Crystal; Space group; System; Functional; Remark; Substitution energy E_sub [eV]
Sr2Ag2SeTeF2; P4mm; Y substituting for Sr (site 1 of 2), 1 in 8; GGA-PBEsol; -; 1.31
Mo3Ir; Pm-3n, #223; Zn-on-Ir substitution, 1 in 8; r2SCAN meta-GGA; -; 0.37
Pt2SnSi2; P6_3/mmc, #194; As-on-Sn substitution, 1 in 8; HSE06 hybrid DFT; doubtful: it includes the strain energy of another functional's geometry; 0.92
α-Nb2C; Pnma, #62; Ta-on-Nb substitution (site 2 of 2), 1 in 16; OFR2; doubtful: it includes the strain energy of another functional's geometry; -0.07
Ta2O5; Cmmm, #65; Na-on-Ta substitution, 1 in 8; SevenNet-l3i5 (machine-learned potential); -; 11.67
Ga2SSeTe; Cc, #9; Br-on-Se substitution, 1 in 6; MACE-MPA-0 (machine-learned potential); -; -0.10
NbRu2Al; Fm-3m; V substituting for Ru, 1 in 16; r2SCAN meta-GGA; -; 1.11
Sr2MgRh4As3; C222, #21; Sn-on-As substitution (4-fold site), 1 in 9; r2SCAN meta-GGA; -; 0.16
cubic BaFeO3; Pm-3m, #221; Cl-on-O substitution, 1 in 24; DFT-LDA; doubtful: it includes the strain energy of another functional's geometry; 2.69
ilmenite-type MgTiO3; -; Ag-on-Mg substitution, 1 in 8; r2SCAN meta-GGA; -; 6.90
CuPtF6; R-3, #148; vanadium-on-Pt substitution, 1 in 4; WC; doubtful: it includes the strain energy of another functional's geometry; -8.54
Mg4IrRhSn2; P-6m2, #187; Ni-on-Rh substitution, 1 in 4; OFR2; doubtful: it includes the strain energy of another functional's geometry; 0.60
Cd2MnHgTe4; Pmm2; Fe substituting for Mn, 1 in 4; GGA-PBEsol; -; 0.76
ZrSn4S2Se8; P3m1, #156; P-on-Se substitution (site 5 of 8), 1 in 24; r2SCAN+D3(BJ); -; 2.08
Nb2VAu2; I4/mmm, #139; Ti-on-vanadium substitution, 1 in 5; DFT-LDA; doubtful: it includes the strain energy of another functional's geometry; -0.16
Nb3Te2; I4/mmm, #139; P-on-Te substitution, 1 in 10; PET-OMat-S (machine-learned potential); doubtful: it includes the strain energy of another functional's geometry; -0.31
GeSb4STe6; P-3m1, #164; Pb-on-Sb substitution (next to 6 Te), 1 in 12; PET-OMat-S (machine-learned potential); doubtful: it includes the strain energy of another functional's geometry; -0.47
MgY2HfO6; P2_1/c, #14; P-on-O substitution (site 3 of 3), 1 in 24; optB88-vdW; doubtful: it includes the strain energy of another functional's geometry; 8.47
ZrCuGa; F-43m, #216; Hf-on-Zr substitution, 1 in 8; r2SCAN-L; doubtful: it includes the strain energy of another functional's geometry; 0.23
huntite (CaMg3C4O12); -; S-on-O substitution (site 2 of 3), 1 in 24; SCAN+rVV10; doubtful: it includes the strain energy of another functional's geometry; 4.47
Rh3CuAl4; Pmmm, #47; Li-on-Cu substitution, 1 in 4; r2SCAN+rVV10; -; 0.01
MoIr3; P6_3/mmc, #194; Y-on-Ir substitution, 1 in 18; rVV10; doubtful: it includes the strain energy of another functional's geometry; 1.25
TaW3S2Se6; Pmm2, #25; Cl-on-Se substitution (site 1 of 3), 1 in 12; optB88-vdW; doubtful: it includes the strain energy of another functional's geometry; 0.12
La2Rh5B4; Fmmm; Co substituting for Rh (site 1 of 3), 1 in 15; MACE-MPA-0 (machine-learned potential); -; 1.03
zinc-blende GaN; F-43m; W substituting for Ga, 1 in 16; HSE06 hybrid DFT; doubtful: it includes the strain energy of another functional's geometry; 4.60
Mo3B2; P4/mbm, #127; Sc-on-Mo substitution (6-fold site), 1 in 18; r2SCAN meta-GGA; -; -0.72
InAl3P2Sb2; Cmm2; Ge substituting for Sb, 1 in 8; HSE06 hybrid DFT; doubtful: it includes the strain energy of another functional's geometry; 1.09
MnPtSe4; C2/m, #12; vanadium-on-Mn substitution, 1 in 6; r2SCAN+rVV10; not the ground state; -0.13
A-site-ordered perovskite CaPd3V4O12; -; Ta-on-vanadium substitution, 1 in 8; r2SCAN meta-GGA; -; -1.89
ordered Cd0.8Zn0.2S0.8Se0.2; Imm2, #44; In-on-Cd substitution (site 4 of 4), 1 in 12; HSE06 hybrid DFT; doubtful: it includes the strain energy of another functional's geometry; 1.22
GaSn2Sb; I-42d, #122; Cd-on-Ga substitution, 1 in 8; HSE06 hybrid DFT; doubtful: it includes the strain energy of another functional's geometry; 0.83
δ-Al3Ni2; P-3m1, #164; As-on-Al substitution (11-fold site), 1 in 18; GGA-PBEsol; -; 0.51